Computed values

1. BaCa$_{2}$GaO$_{4}$F (I4/mcm), (001) in-plane biaxial strain of -1%: DFT-PBEsol energy relative to the unstrained cell 2.099 meV/atom, mean in-plane stress, positive in tension -2.221 GPa
2. arsenopyrite-type RhSb$_{2}$, +2.4% uniaxial strain parallel to [100]: N12 energy relative to the unstrained cell 5.224 meV/atom, uniaxial stress, positive in tension 3.430 GPa
3. HfTi4N5 (I4/mmm), +1.5% uniaxial strain along [110]: PET-MAD-S 1.6 (machine-learned potential) energy relative to the unstrained cell 3.384 meV/atom, uniaxial stress, positive in tension 7.056 GPa
4. Cu$_{2}$SnTe$_{3}$ (Imm2), (010) in-plane biaxial strain of +0.5%: HISS energy relative to the unstrained cell 0.476 meV/atom, mean in-plane stress, positive in tension 0.519 GPa
5. YCu$_{2}$O$_{4}$ (I4$_{1}$/a), (001) in-plane biaxial strain of -1.5%: SevenNet-0 (machine-learned potential) energy relative to the unstrained cell 3.931 meV/atom, mean in-plane stress, positive in tension -3.851 GPa
6. monoclinic Pt$_{3}$Si, (100) biaxial strain, ε$_{∥}$ = -3%, ε$_{⊥}$ = 0: PET-OMat-S (machine-learned potential) energy relative to the unstrained cell 42.81 meV/atom, mean in-plane stress, positive in tension -16.35 GPa
7. Zr$_{3}$O (P6$_{3}$22), (0001) in-plane biaxial strain of -1%: SevenNet-l3i5 (machine-learned potential) energy relative to the unstrained cell 1.905 meV/atom, mean in-plane stress, positive in tension -1.689 GPa
8. Ta$_{7}$Mo (I4/mmm), (001) in-plane biaxial strain of +0.5%: EAM (force field) energy relative to the unstrained cell 0.656 meV/atom, mean in-plane stress, positive in tension 1.190 GPa